{"formula": "tetragonal Y5Ir4Pd", "sg": "P4/mmm", "xc": "r²SCAN", "nearest neighbours (Y–Ir) [Å]": 2.93, "nearest neighbours (Y–Pd) [Å]": 3.04}
{"formula": "monoclinic LiPbAuS2", "sg": "P2/c", "xc": "r²SCAN", "nearest neighbours (Au–S) [Å]": 2.30, "nearest neighbours (Li–S) [Å]": 2.63, "nearest neighbours (Pb–S) [Å]": 2.91}
{"formula": "tetragonal RuRh2Pt", "sg": "P4/mmm", "xc": "r²SCAN", "nearest neighbours (Ru–Rh) [Å]": 2.65, "nearest neighbours (Pt–Pt) [Å]": 2.70}
{"formula": "tetragonal Zr2PdAl2", "sg": "P4/mbm", "xc": "r²SCAN", "nearest neighbours (Pd–Al) [Å]": 2.50, "nearest neighbours (Zr–Al) [Å]": 2.81}
{"formula": "orthorhombic KBa2F6", "sg": "Immm", "xc": "r²SCAN", "nearest neighbours (Ba–F) [Å]": 2.66, "nearest neighbours (K–F) [Å]": 2.71}
{"formula": "monoclinic Ba2PbCeO6", "sg": "P21/c", "xc": "r²SCAN", "nearest neighbours (Pb–O) [Å]": 2.18, "nearest neighbours (Ce–O) [Å]": 2.23, "nearest neighbours (Ba–O) [Å]": 2.72}
{"formula": "tetragonal Ca2MnRh4Sb3", "sg": "P-4m2", "xc": "r²SCAN", "nearest neighbours (Rh–Sb) [Å]": 2.55, "nearest neighbours (Mn–Rh) [Å]": 2.58, "nearest neighbours (Ca–Rh) [Å]": 3.31}
{"formula": "BaLa2In2", "sg": "P4/mbm", "xc": "r²SCAN", "nearest neighbours (La–La) [Å]": 3.21, "nearest neighbours (La–In) [Å]": 3.35, "nearest neighbours (Ba–Ba) [Å]": 3.67}
{"formula": "orthorhombic Ba2CeAlS5", "sg": "Cmc21", "xc": "r2SCAN+rVV10", "nearest neighbours (Al–S) [Å]": 2.20, "nearest neighbours (Ce–S) [Å]": 2.72, "nearest neighbours (Ba–S) [Å]": 3.12}
{"formula": "orthorhombic La6Ag5Zn", "sg": "Immm", "xc": "r²SCAN", "nearest neighbours (La–Ag) [Å]": 3.27, "nearest neighbours (La–Zn) [Å]": 3.28}
{"formula": "monoclinic Pd8SiP2", "sg": "C2/m", "xc": "r²SCAN", "nearest neighbours (Pd–P) [Å]": 2.28, "nearest neighbours (Pd–Si) [Å]": 2.46}
{"formula": "rhombohedral BaNiIrGa", "sg": "R3m", "xc": "r²SCAN", "nearest neighbours (Ir–Ga) [Å]": 2.49, "nearest neighbours (Ni–Ir) [Å]": 2.49, "nearest neighbours (Ba–Ni) [Å]": 3.17}
{"formula": "ZnPdRh2O6", "sg": "Cmmm", "xc": "r²SCAN", "nearest neighbours (Pd–O) [Å]": 1.94, "nearest neighbours (Rh–O) [Å]": 1.97, "nearest neighbours (Zn–O) [Å]": 2.14}
{"formula": "Sr2Mg6Zn", "sg": "C2/m", "xc": "r²SCAN", "nearest neighbours (Mg–Zn) [Å]": 2.74, "nearest neighbours (Mg–Mg) [Å]": 2.98, "nearest neighbours (Sr–Mg) [Å]": 3.50}
{"formula": "orthorhombic Mg2HfPd3", "sg": "Cmmm", "xc": "r²SCAN", "nearest neighbours (Hf–Pd) [Å]": 2.74, "nearest neighbours (Mg–Pd) [Å]": 2.80}
{"formula": "3R graphite (carbon)", "xc": "r2SCAN+rVV10", "nearest neighbours (C–C) [Å]": 1.42}
{"formula": "rhombohedral Hf8C5", "sg": "R-3m", "xc": "r²SCAN", "nearest neighbours (Hf–C) [Å]": 2.26}
{"formula": "tetragonal Rh2Al3", "sg": "I4/mmm", "xc": "r²SCAN", "nearest neighbours (Rh–Al) [Å]": 2.54}
{"formula": "tetragonal SrZn2Ga2", "sg": "I4/mmm", "xc": "r²SCAN", "nearest neighbours (Zn–Zn) [Å]": 2.53, "nearest neighbours (Zn–Ga) [Å]": 2.61, "nearest neighbours (Sr–Zn) [Å]": 3.28}
{"formula": "rhombohedral Y3Rh8Pd", "sg": "R3m", "xc": "r²SCAN", "nearest neighbours (Rh–Rh) [Å]": 2.60, "nearest neighbours (Rh–Pd) [Å]": 2.87, "nearest neighbours (Y–Rh) [Å]": 2.93}
{"formula": "orthorhombic NiPd2", "sg": "Pnma", "xc": "r²SCAN", "nearest neighbours (Ni–Pd) [Å]": 2.58}
{"formula": "rutile-type iridium dioxide", "xc": "r²SCAN", "nearest neighbours (Ir–O) [Å]": 1.96}
{"formula": "monoclinic Ce5Cr2S12", "sg": "C2/m", "xc": "r²SCAN", "nearest neighbours (Cr–S) [Å]": 2.38, "nearest neighbours (Ce–S) [Å]": 2.69}
{"formula": "trigonal Cs3Cu2MnCl9", "sg": "P-3m1", "xc": "r2SCAN+U+rVV10", "nearest neighbours (Cu–Cl) [Å]": 2.44, "nearest neighbours (Mn–Cl) [Å]": 2.48, "nearest neighbours (Cs–Cl) [Å]": 3.48}